DFT results

ScMgPt4Ga2 in P4/mmm by r²SCAN -> nearest neighbours (Mg–Pt) 2.72 Å, nearest neighbours (Pt–Ga) 2.72 Å, nearest neighbours (Sc–Pt) 2.75 Å
Ti3V2Si3 in P6_3/mcm by r²SCAN -> nearest neighbours (V–V) 2.46 Å, nearest neighbours (Ti–Si) 2.55 Å
Sr2ZnAl in R3m by r²SCAN+rVV10 -> nearest neighbours (Zn–Al) 2.59 Å, nearest neighbours (Sr–Al) 3.36 Å, nearest neighbours (Sr–Zn) 3.36 Å
Sr2Co2O5 in P1 by r²SCAN+U -> nearest neighbours (Co–O) 1.81 Å, nearest neighbours (Sr–O) 2.41 Å
Rb2PtTeS in Imm2 by r²SCAN+rVV10 -> nearest neighbours (Pt–S) 2.42 Å, nearest neighbours (Pt–Te) 2.61 Å, nearest neighbours (Rb–S) 3.38 Å
ZrMnPt2 in I-4m2 by r²SCAN -> nearest neighbours (Mn–Pt) 2.78 Å, nearest neighbours (Zr–Pt) 2.78 Å
Sc5Ir4Al in P4/mmm by r²SCAN -> nearest neighbours (Sc–Ir) 2.76 Å, nearest neighbours (Sc–Al) 2.90 Å
ordered Na0.5Li0.5AsS2 in P1 by r²SCAN -> nearest neighbours (As–S) 2.18 Å, nearest neighbours (Li–S) 2.68 Å, nearest neighbours (Na–S) 2.78 Å
KLa4Te5 in Immm by r²SCAN+rVV10 -> nearest neighbours (La–Te) 3.23 Å, nearest neighbours (K–Te) 3.26 Å
NaCdIn2 in Cmcm by r²SCAN -> nearest neighbours (Cd–In) 2.92 Å, nearest neighbours (Na–Cd) 3.20 Å
Y2CrSbO7 in Imma by r²SCAN+U -> nearest neighbours (Sb–O) 1.97 Å, nearest neighbours (Cr–O) 2.01 Å, nearest neighbours (Y–O) 2.18 Å
BaIrAgIn2 in P4/mmm by r²SCAN -> nearest neighbours (Ir–In) 2.55 Å, nearest neighbours (Ir–Ag) 2.71 Å, nearest neighbours (Ba–Ag) 3.60 Å
C6H8Cl2CuN4 in P-1 by r²SCAN+rVV10 -> nearest neighbours (N–H) 1.02 Å, nearest neighbours (C–H) 1.07 Å, nearest neighbours (C–N) 1.33 Å, nearest neighbours (Cu–N) 1.95 Å, nearest neighbours (H–Cl) 2.32 Å, nearest neighbours (Cu–Cl) 2.35 Å
Ta4VB6 in Cmmm by r²SCAN -> nearest neighbours (B–B) 1.70 Å, nearest neighbours (Ta–B) 2.33 Å, nearest neighbours (V–B) 2.41 Å
Li5CoCl8 in Cmmm by r²SCAN+U -> nearest neighbours (Co–Cl) 2.27 Å, nearest neighbours (Li–Cl) 2.47 Å
CrCoNi14 in Amm2 by r²SCAN -> nearest neighbours (Co–Ni) 2.44 Å, nearest neighbours (Ni–Ni) 2.46 Å, nearest neighbours (Cr–Ni) 2.47 Å
FrNiFeF6 in Imma by r²SCAN+U -> nearest neighbours (Fe–F) 1.92 Å, nearest neighbours (Ni–F) 1.97 Å, nearest neighbours (Fr–F) 3.10 Å
RbBrCl3 in P1 by r²SCAN+rVV10 -> nearest neighbours (Cl–Cl) 2.07 Å, nearest neighbours (Br–Cl) 2.33 Å, nearest neighbours (Rb–Cl) 3.25 Å
Hf12TiAl3 in P4/mmm by r²SCAN -> nearest neighbours (Hf–Al) 3.05 Å, nearest neighbours (Hf–Hf) 3.05 Å, nearest neighbours (Hf–Ti) 3.07 Å
Na2Ca3Br6Cl2 in R-3m by r²SCAN+rVV10 -> nearest neighbours (Ca–Cl) 2.74 Å, nearest neighbours (Ca–Br) 2.88 Å, nearest neighbours (Na–Br) 2.99 Å
Cu15AuAl4 in P4/mmm by r²SCAN -> nearest neighbours (Cu–Al) 2.55 Å, nearest neighbours (Cu–Cu) 2.56 Å, nearest neighbours (Cu–Au) 2.60 Å
Mg6AgSn5 in Cmmm by r²SCAN -> nearest neighbours (Mg–Ag) 2.95 Å, nearest neighbours (Mg–Sn) 3.00 Å
Sr2Pd3Bi4 in Fmmm by r²SCAN+rVV10 -> nearest neighbours (Pd–Bi) 2.74 Å, nearest neighbours (Sr–Bi) 3.52 Å
Ca2C in P4/mmm by r²SCAN -> nearest neighbours (C–C) 1.29 Å, nearest neighbours (Ca–C) 2.44 Å, nearest neighbours (Ca–Ca) 3.74 Å